Calculated properties

Task: estimate the r²SCAN result for Y3GeC (Pnma).
Answer: electron occupation of the 4d subshell per yttrium atom 1.9, electron occupation of the 4s subshell per germanium atom 1.4, centre of gravity of the occupied Ge 4s states with respect to the Fermi energy -8.48 eV, electron occupation of the 4p subshell per germanium atom 3.3, centre of gravity of the occupied Ge 4p states with respect to the Fermi energy -2.23 eV and electron occupation of the 2p subshell per carbon atom 3.4

Q: What does HSE06 give for MoVTaO6 (P-31c)?
A: The theoretical E_gap is 0.71 eV.